Computed values

We ran HSE06 on r2SCAN geometries on an O atom (neighbours Ga at 1.89 Å (which has 4 O), Ga at 1.96 Å (5 O), Ga at 2.07 Å (5 O); 2.37 Å from the defect) at an O vacancy (charge +1; the missing O was bonded to 3 Ga; nearest metals Ga at 1.5 Å, Ga at 1.9 Å, Ga at 2.1 Å, Ga at 3.2 Å and Ga at 3.5 Å) in In-Ga-O in the amorphous phase (In:Ga at. ratio 1:5) (remark: a learned potential made the glass; this form is never the stable one in HSE06) and found that its s-projected atomic spin population (PAW sphere) is 0.008 electrons and its p-electron spin moment of the atom within its PAW sphere is 0.077 electrons. When a Ga atom (neighbours O at 1.81, 1.83, 1.83 and 1.86 Å; nearest metal Zn at 3.07 Å; 4.37 Å from the defect) at an O vacancy (charge +1; the missing O was bonded to 2 Ga and 1 Zn; nearest metals Zn at 1.8 Å, Ga at 1.8 Å, Ga at 2.3 Å, Zn at 3.5 Å and In at 3.6 Å) in amorphous phase of In-Ga-Zn-O with 1:4:1 cation stoichiometry is calculated with LAK on r2SCAN geometries (remark: a learned potential made the glass; this form is never the stable one in HSE06), the s-projected atomic spin population (PAW sphere) is 0.003 electrons, the p-electron spin moment of the atom within its PAW sphere is 0.003 electrons and the d component of the site-projected spin magnetisation (PAW sphere) is 0.001 electrons.